Calculated properties

| Formula | Symmetry | Case | Functional | Result |
|---|---|---|---|---|
| GdCoSi | P4/nmm | (001) surface, ending in Gd over Si | DFT (r2SCAN) | out-of-plane displacement of outer gadolinium atoms (positive away from the slab centre) -0.09 angstrom |
| wurtzite gallium arsenide(10-10) surface | P6_3mc | GaAs termination above GaAs | DFT (r2SCAN) | out-of-plane displacement of outer gallium atoms (positive away from the slab centre) -0.51 angstrom; out-of-plane displacement of outer arsenic atoms (positive away from the slab centre) 0.24 angstrom |
| Ge3Sc2(010) surface | Immm | Ge termination above Sc2Ge | DFT (r2SCAN) | out-of-plane displacement of outer germanium atoms (positive away from the slab centre) -0.01 angstrom |
| Mo6S8Tb(01-12) surface | R-3 | S termination above a half layer of S and Mo | DFT (r2SCAN) | out-of-plane displacement of outer sulfur atoms (positive away from the slab centre) 0.12 angstrom |